Simulation summary

Formula  Space group  Case  Functional  Remark  Result
RbBC4N4  I41/a, No. 88  neutral carbon-on-boron antisite defect, 40-atom cell  PBEsol  -  total spin magnetic moment of the cell 1 μB; largest on-site spin moment 0.044 μB
Mg3Cd2Zn2O7  Cm, No. 8  neutral magnesium-site vacancy (site 1 of 3), 42-atom cell  BEEF-vdW  -  total spin magnetic moment of the cell 1.998 μB; largest on-site spin moment 0.327 μB
Ba2BiTaO6  R-3  Y substituting for Ta, 1 in 4  r²SCAN  doubtful  total spin magnetic moment of the cell 2 μB
wurtzite BeO  P63mc, No. 186  platinum dopant on a beryllium site, 1 in 18  r²SCAN  -  total spin magnetic moment of the cell 2 μB